| Compound | System | Theory | Remark | Elastic constant C44 [GPa] | Elastic constant C55 [GPa] | Elastic constant C66 [GPa] |
|---|---|---|---|---|---|---|
| Pca2₁ ZrO₂ with Mg on 6.25% and Mo on 6.25% of the cation sites | stress-free, one quasi-random Zr28Mg2Mo2O64 cell, single domain, axis 1 the long one and 3 along the polarization as counted from fluorite | r²SCAN | not checked against measurements | 77 | 63 | 101 |
| Pca2₁ Hf₀.₅Zr₀.₅O₂ with Si on 3.12% and Ce on 3.12% of the cation sites | stress-free, one quasi-random Hf15Zr15SiCeO64 cell, single domain, axis 1 the long one and 3 along the polarization as counted from fluorite | GGA-PBEsol | not checked against measurements | 82 | 83 | 118 |
| polar orthorhombic (Pca21) ZrO2 with Si on 3.12% of the cation sites and Sn on 3.12% of the cation sites | stress-free, one quasi-random Zr30SiSnO64 cell, single domain, axis 1 the long one and 3 along the polarization as counted from fluorite | HSE | not checked against measurements | 81 | 52 | 100 |
| polar orthorhombic (Pca21) HfO₂ with Y on 6.25% of the cation sites and compensating vacancies on 1.56% of the O sites, with the dopants filling adjacent cation planes in turn, normal to the polar phase's b axis | stress-free, Hf30Y2O63 cell, single domain, axis 1 the long one and 3 along the polarization as counted from fluorite | r2SCAN+rVV10 | not checked against measurements | 93 | 87 | 127 |
| o-Hf₀.₅Zr₀.₅O₂ (Pca2₁, polar) with 3.12% of O sites vacant and uncompensated | (001) film at -2% biaxial strain, one quasi-random Hf16Zr16O62 cell, single domain, axis 1 the long one and 3 along the polarization as counted from fluorite | r²SCAN | not checked against measurements | 94 | 100 | 148 |
| o-HfO₂ (Pca2_1) anion-doped with Se on 6.25% of the anion sublattice | stress-free, Hf32O60Se4 cell, single domain, axis 1 the long one and 3 along the polarization as counted from fluorite | r²SCAN | not checked against measurements | 71 | 83 | 104 |
| polar orthorhombic (Pca21) ZrO2 with Al on 3.12% of the cation sites and Cl on 1.56% of the anion sites | stress-free, one quasi-random Zr31AlO63Cl cell, single domain, axis 1 the long one and 3 along the polarization as counted from fluorite | LDA | not checked against measurements | 85 | 84 | 121 |
| Pca2₁ ZrO₂ with Si on 3.12% and Ce on 3.12% of the cation sites | stress-free, one quasi-random Zr30SiCeO64 cell, single domain, axis 1 the long one and 3 along the polarization as counted from fluorite | r2SCAN+rVV10 | not checked against measurements | 61 | 72 | 92 |
| polar orthorhombic (Pca21) Hf0.75Zr0.25O2 with Ti on 6.25% of the cation sites | stress-free, one quasi-random Hf23Zr7Ti2O64 cell, single domain, axis 1 the long one and 3 along the polarization as counted from fluorite | GGA-PBEsol | not checked against measurements | 86 | 84 | 127 |
| polar Pca2₁ phase of ZrO₂ with 6.25 cat.% Ca and compensating vacancies on 3.12% of O sites | (001) film at +2% biaxial strain, one quasi-random Zr30Ca2O62 cell, single domain, axis 1 the long one and 3 along the polarization as counted from fluorite | r2SCAN+rVV10 | not checked against measurements; the polar phase is strongly distorted | 52 | 49 | 68 |
| Pca2₁ HfO₂ with Sr on 6.25% and W on 6.25% of the cation sites | stress-free, one quasi-random Hf28Sr2W2O64 cell, single domain, axis 1 the long one and 3 along the polarization as counted from fluorite | HSE | not checked against measurements | 87 | 71 | 111 |
| polar orthorhombic (Pca21) Hf0.5Zr0.5O2 with Ba on 6.25% of the cation sites and compensating vacancies on 3.12% of the O sites | (001) film at 0% biaxial strain, one quasi-random Hf15Zr15Ba2O62 cell, single domain, axis 1 the long one and 3 along the polarization as counted from fluorite | r2SCAN+rVV10 | not checked against measurements | 87 | 80 | 105 |
| polar orthorhombic (Pca21) Hf0.5Zr0.5O2 with Al on 3.12% of the cation sites and P on 3.12% of the cation sites | stress-free, one quasi-random Hf15Zr15AlPO64 cell, single domain, axis 1 the long one and 3 along the polarization as counted from fluorite | HSE | not checked against measurements | 75 | 47 | 92 |
| Pca2₁ HfO₂ with Si on 6.25% and Sn on 6.25% of the cation sites | stress-free, one quasi-random Hf28Si2Sn2O64 cell, single domain, axis 1 the long one and 3 along the polarization as counted from fluorite | r2SCAN+rVV10 | not checked against measurements; the polar phase is strongly distorted | 80 | 26 | 84 |
| Pca2₁ Hf₀.₅Zr₀.₅O₂ with Sr on 3.12% and W on 3.12% of the cation sites | stress-free, one quasi-random Hf15Zr15SrWO64 cell, single domain, axis 1 the long one and 3 along the polarization as counted from fluorite | HSE | not checked against measurements | 89 | 74 | 118 |
| polar orthorhombic (Pca21) ZrO₂ with Sn on 6.25% of the cation sites | (001) film at 0% biaxial strain, one quasi-random Zr30Sn2O64 cell, single domain, axis 1 the long one and 3 along the polarization as counted from fluorite | r2SCAN+rVV10 | not checked against measurements | 87 | 81 | 123 |
| polar orthorhombic (Pca21) ZrO2 with Zn on 6.25% of the cation sites and Mo on 6.25% of the cation sites | stress-free, one quasi-random Zr28Zn2Mo2O64 cell, single domain, axis 1 the long one and 3 along the polarization as counted from fluorite | HSE | not checked against measurements | 74 | 51 | 83 |
| Pca2₁ HfO₂ with Ca on 3.12% and W on 3.12% of the cation sites | stress-free, one quasi-random Hf30CaWO64 cell, single domain, axis 1 the long one and 3 along the polarization as counted from fluorite | LDA | not checked against measurements | 93 | 97 | 138 |
| polar orthorhombic (Pca21) HfO2 with Ga on 9.38% of the cation sites and V on 9.38% of the cation sites | stress-free, one quasi-random Hf26Ga3V3O64 cell, single domain, axis 1 the long one and 3 along the polarization as counted from fluorite | r2SCAN+rVV10 | not checked against measurements | 77 | 46 | 88 |
| N,F-codoped polar orthorhombic Hf₀.₅Zr₀.₅O₂ (Pca2_1) with N on 3.12% and F on 3.12% of the anion sites | stress-free, one quasi-random Hf16Zr16O60N2F2 cell, single domain, axis 1 the long one and 3 along the polarization as counted from fluorite | LDA | not checked against measurements | 88 | 94 | 131 |
| polar Pca2₁ phase of HfO₂ with 12.5 cat.% Y and compensating vacancies on 3.12% of O sites | (001) film at -2% biaxial strain, one quasi-random Hf28Y4O62 cell, single domain, axis 1 the long one and 3 along the polarization as counted from fluorite | r²SCAN | not checked against measurements | 81 | 70 | 115 |